{"compound": "orthorhombic YAl4N5", "space_group": "Immm", "method": "PBEsol", "hole mass (harmonic mean over directions) [m_e]": 0.450}
{"compound": "monoclinic MgSn5O6", "space_group": "Cm", "method": "r2SCAN+rVV10", "hole mass (harmonic mean over directions) [m_e]": 0.824}
{"compound": "CdZn3S3Se", "space_group": "R3m", "method": "PBEsol", "hole mass (harmonic mean over directions) [m_e]": 0.335}
{"compound": "rhombohedral WTe2", "space_group": "R3m", "method": "GLLB-SC", "hole mass (harmonic mean over directions) [m_e]": 0.595}
{"compound": "monoclinic BiScSb2Se2Te4", "space_group": "Pm", "method": "PBEsol", "hole mass (harmonic mean over directions) [m_e]": 0.394}
{"compound": "rhombohedral CsKSBr3I3", "space_group": "R3m", "method": "LDA", "hole mass (harmonic mean over directions) [m_e]": 0.761}
{"compound": "monoclinic CdMg2ZnS3Se", "space_group": "Cm", "method": "r²SCAN", "hole mass (harmonic mean over directions) [m_e]": 0.556, "energy of mixing from CdZn3S3Se and CdMg3S3Se in the R3m structure [meV/atom]": 5.794}
{"compound": "monoclinic K4HfZrF12", "space_group": "C2", "method": "PBEsol", "remark": "doubtful", "hole mass (harmonic mean over directions) [m_e]": 7.853}
{"compound": "tetragonal AgBiCrMoO8", "space_group": "I-4", "method": "r²SCAN", "hole mass (harmonic mean over directions) [m_e]": 4.913}
{"compound": "orthorhombic In2Al3As4P", "space_group": "Imm2", "method": "PBE+D3", "hole mass (harmonic mean over directions) [m_e]": 0.355}
{"compound": "monoclinic Sc3AlIn2N6", "space_group": "Cm", "method": "optB86b-vdW", "remark": "doubtful", "hole mass (harmonic mean over directions) [m_e]": 0.641}
{"compound": "BaPb3S2O10", "space_group": "Cm", "method": "PBE", "hole mass (harmonic mean over directions) [m_e]": 2.579, "energy of mixing from Pb2SO5 and Ba2SO5 in the C2/m structure [meV/atom]": -30.74}
{"compound": "1T-SnS2", "method": "PBE+D3", "hole mass (harmonic mean over directions) [m_e]": 0.684}
{"compound": "monoclinic CsK3Ag2SbBi", "space_group": "Pm", "method": "PBE", "remark": "doubtful", "hole mass (harmonic mean over directions) [m_e]": 2.094}
{"compound": "monoclinic Mg4Zn2S3Te3", "space_group": "Cm", "method": "PBEsol", "hole mass (harmonic mean over directions) [m_e]": 0.394, "shear modulus (Hill average) [GPa]": 16.86, "Young's modulus (Hill average) [GPa]": 45.27, "highest zone-centre vibration of the computed cell [cm⁻¹]": 346.4, "energy of mixing from Mg2STe and Zn2STe in the P3m1 structure [meV/atom]": 7.449, "Poisson's ratio (Hill average)": 0.343}
{"compound": "In5Al2GaTe8", "space_group": "C2", "method": "LDA", "hole mass (harmonic mean over directions) [m_e]": 0.281}
{"compound": "triclinic Sc8AlInN10", "space_group": "P-1", "method": "PBE", "hole mass (harmonic mean over directions) [m_e]": 0.470, "energy of mixing from Sc4InN5 and Sc4AlN5 in the C2/m structure [meV/atom]": 6.906}
{"compound": "orthorhombic HfSnSi2O8", "space_group": "Immm", "method": "PBEsol", "hole mass (harmonic mean over directions) [m_e]": 1.522, "shear modulus (Hill average) [GPa]": 130.9, "Young's modulus (Hill average) [GPa]": 334.1, "highest zone-centre vibration of the computed cell [cm⁻¹]": 861.6, "Poisson's ratio (Hill average)": 0.276, "longitudinal speed of sound in a polycrystal [km/s]": 7.986}
{"compound": "rhombohedral In2AlGaO6", "space_group": "R3", "method": "PBEsol", "remark": "doubtful", "hole mass (harmonic mean over directions) [m_e]": 1.937}
{"compound": "Al2AsSb", "space_group": "R3m", "method": "PBE", "hole mass (harmonic mean over directions) [m_e]": 0.198}
{"compound": "rhombohedral Sr2PbAl3Ge3H3", "space_group": "R3", "method": "MS2", "hole mass (harmonic mean over directions) [m_e]": 0.591}
{"compound": "orthorhombic Sn2Ge2Hf3SiO16", "space_group": "Pmm2", "method": "PBEsol", "hole mass (harmonic mean over directions) [m_e]": 1.917, "energy of mixing from SnGeSi2O8 and SnGeHf2O8 in the Imm2 structure [meV/atom]": 33.82}
{"compound": "orthorhombic Ge3Si5", "space_group": "Amm2", "method": "PBEsol", "remark": "doubtful: the gap is so narrow that the bands may be inverted", "hole mass (harmonic mean over directions) [m_e]": 0.157}
{"compound": "orthorhombic MgSiAsP", "space_group": "I2_12_12_1", "method": "optB88-vdW", "hole mass (harmonic mean over directions) [m_e]": 0.285, "energy of mixing from MgSiP2 and MgSiAs2 in the I-42d structure [meV/atom]": 6.297}
{"compound": "AlIn5Ga2Te3Se5", "space_group": "Pm", "method": "r2SCAN+D3(BJ)", "hole mass (harmonic mean over directions) [m_e]": 0.260, "energy of mixing from In6Ga2Te3Se5 and Al6Ga2Te3Se5 in the Pm structure [meV/atom]": 3.461}
{"compound": "Bi2SeSCl2", "space_group": "Pmc21", "method": "PW91", "hole mass (harmonic mean over directions) [m_e]": 0.843}
{"compound": "β-GaS", "space_group": "P63/mmc", "system": "sheet, 3 layers", "method": "r2SCAN+D3(BJ)", "hole mass (harmonic mean over directions) [m_e]": 5.060}
{"compound": "rhombohedral KNaSb2O6", "space_group": "R3", "method": "PBEsol", "remark": "doubtful", "hole mass (harmonic mean over directions) [m_e]": 4.279}
{"compound": "orthorhombic HfGeO4", "space_group": "Cmmm", "method": "RPBE", "hole mass (harmonic mean over directions) [m_e]": 1.761}
{"compound": "AlIn2P2As", "space_group": "Cm", "method": "LAK", "hole mass (harmonic mean over directions) [m_e]": 0.321}
{"compound": "triclinic SnSiS2Se2", "space_group": "P1", "method": "revPBE", "remark": "doubtful", "hole mass (harmonic mean over directions) [m_e]": 0.703}
{"compound": "hexagonal WS2", "space_group": "P6_3/mmc", "system": "2D sheet, 2-layer", "method": "PBE+D3(BJ)", "hole mass (harmonic mean over directions) [m_e]": 0.885}